{"formula": "gaseous MnOF⁺", "case": "quartet, cation of: fluorooxomanganese", "xc": "ωB97X-D3(BJ)", "Mn-O distance [Å]": 1.640, "Mn-F distance [Å]": 1.685, "F-Mn-O angle [degrees]": 115}
{"formula": "hydroxylated (1̄11) surface of monoclinic ZrO₂, with 4.5 bridging OH groups per nm²", "case": "reaction O-H* + Ru(dmpd)2 → O-Ru(dmpd)* + Hdmpd (Ru(dmpd)2 = bis(2,4-dimethylpentadienyl)ruthenium), lateral cell area: 1.33 nm²", "xc": "r2SCAN+rVV10", "length of the new Ru-O bond in the product [Å]": 1.90}
{"formula": "α-quartz silica", "case": "F–Al complex (Fᵢ–Al_Si), charge -1, spin 1/2, about C1 symmetry, nucleus: F with 1 Si at 1.75 Å and 1 O at 1.99 Å, part of the defect, 1.99 Å from the atom with the most spin", "xc": "hybrid DFT (HSE06)", "remark": "in a test radical the isotropic part was over 25% off the all-electron value", "isotropic ¹⁹F hyperfine coupling a [MHz]": 305, "axial ¹⁹F hyperfine coupling b (A∥ = a + 2b) [MHz]": 490}
{"formula": "gas-phase reaction Zr(MeCp)Br3 → Zr(MeCp)Br2 + Br", "xc": "CCSD(T)//PBE0-D3(BJ)", "remark": "not checked against measurements", "bond dissociation enthalpy at 298 K [kJ/mol]": 393.8}
{"formula": "TaF₅ on hydroxylated monoclinic HfO₂(1̄11) with 2.3 terminal and 2.3 bridging OH per nm²", "case": "intact molecule, surface coverage 0.76 nm^-2", "xc": "r2SCAN+rVV10", "remark": "not checked against measurements; partly dissociated, with a bond stretched by over 18%; distant slab atoms move, so it may depend on the cell's size; counts from the monomer, though the vapour can be largely dimers; a bond of the surface opens", "adsorption energy (negative if bound) [eV]": -3.66}
{"formula": "a-InGaZnO₄ (cooling rate 3 K/ps)", "case": "O atom (bonded to 1 In, 1 Ga and 2 Zn at 1.84 to 2.36 Å), undefected host, quenched structure no. 4", "xc": "DFT (r2SCAN)", "remark": "such values missed their lab check; a learned potential made the glass", "quadrupole coupling C_Q of ¹⁷O [MHz]": -3.87, "field-gradient asymmetry η": 0.60}
{"formula": "the gas-phase dissociation ScH⁺ → Sc + H⁺", "xc": "ωB97M-V//ωB97X-D3(BJ)", "remark": "not checked against measurements", "dissociation energy at 0 K [eV]": 9.51}
{"formula": "the transition state in the aqueous cleavage of the Ge-H bond of GeH(GeH3)2-H (a cluster model of germanium) by water (helped by NH3)", "case": "3 further explicit waters, etchant at 1 mol/L, direct path with no adduct; at this point: Ge-O forms, Ge-H breaks and H transfer", "xc": "B3LYP-D4/C-PCM", "Ge-H distance (bond to the leaving group) [Å]": 2.021, "magnitude of the imaginary frequency [cm-1]": 1285, "Ge-O distance (forming bond) [Å]": 1.982, "angle between the forming bond and the bond to the leaving group [degrees]": 174}
{"formula": "a single Mn adatom on Si(111), with one H on each top Si atom", "xc": "transition-state theory on rev-vdW-DF2 with r2SCAN+rVV10's prefactor", "remark": "the same calculation in r2SCAN+rVV10 missed its lab check on barriers; the adatom is metastable, as it's lower once it enters or rearranges the surface", "rate per path of hopping in the easiest direction (25 °C) [s⁻¹]": 1.5e+08, "rate per path of hopping in the easiest direction (100 °C) [s⁻¹]": 1.2e+09, "rate per path of hopping in the easiest direction (250 °C) [s⁻¹]": 1.3e+10, "rate per path of hopping in the easiest direction (400 °C) [s⁻¹]": 4.7e+10}
{"formula": "gaseous BEt", "case": "name: ethylboron", "xc": "CCSD(T)//ωB97X-D3(BJ)", "remark": "not checked against measurements", "adiabatic ionization energy (the cation is rearranged) [eV]": 8.63}
{"formula": "rutile stannic oxide", "case": "substitutional Er on the Sn site", "xc": "hybrid DFT (HSE06)", "remark": "a lower state may be missing; not checked against measurements", "zero phonon line (electron capture at charge 0) [eV]": 2.36, "relaxation energy (electron capture at charge 0) [eV]": 1.20, "mean phonon energy (electron capture at charge 0) [meV]": 47, "lower bound on the Huang Rhys factor (electron capture at charge 0)": 25.5, "classical barrier to nonradiative capture (electron capture at charge 0) [eV]": 0.28, "emission peak if radiative (electron capture at charge 0) [eV]": 1.17}
{"formula": "neutral complex [Ti(C₆H₅O)(OH)₃(H₂O)] in water", "case": "distorted trigonal bipyramidal, singlet, ligand bound by 1 phenolic O; ligand, in any protonation state: phenolate", "xc": "B3LYP-D4/C-PCM with no outer waters", "highest harmonic wavenumber [cm-1]": 3824}
{"formula": "P21/c Hf₀.₂₅Zr₀.₇₅O₂ with 3.12% of the cations replaced by Sr, charge-balanced by O vacancies at 1.56% site concentration", "case": "zero stress, one Zr₂₄Hf₇SrO₆₃ special quasirandom structure (SQS)", "xc": "r2SCAN+rVV10", "effective coordination number of Sr": 5.7, "mean bond length of Sr [Å]": 2.397, "effective coordination number of Zr": 6.6, "mean bond length of Zr [Å]": 2.138, "effective coordination number of Hf": 6.7, "mean bond length of Hf [Å]": 2.130}
{"formula": "tetragonal polymorph of ZrO₂ (P42/nmc) with silicon replacing 6.25% of the host cations", "case": "epitaxially strained to the (111) plane of the polar phase at -1% biaxial strain, in its own lowest-energy orientation, single Zr₃₀Si₂O₆₄ SQS", "xc": "r2SCAN+rVV10", "effective coordination number of Si": 4.0, "mean bond length of Si [Å]": 1.674, "effective coordination number of Zr": 6.4, "mean bond length of Zr [Å]": 2.137, "effective coordination number of O": 2.9, "mean bond length of O [Å]": 2.077}
{"formula": "polar orthorhombic ZrO₂ (space group 29) with cation-site Gd at 6.25% and compensating O vacancies on 1.56% of the O sublattice", "case": "biaxially strained (0%) (001) film, one Zr₃₀Gd₂O₆₃ special quasi-random supercell, monodomain state, direction 1 the long axis and direction 3 the polar axis, with P measured from fluorite", "xc": "r2SCAN+rVV10", "remark": "not checked against measurements", "elastic constant C44 [GPa]": 75, "elastic constant C55 [GPa]": 77, "elastic constant C66 [GPa]": 110}
{"formula": "gaseous WH2(CH3O)Cp", "xc": "ωB97X-D3(BJ)", "dipole moment [D]": 1.96}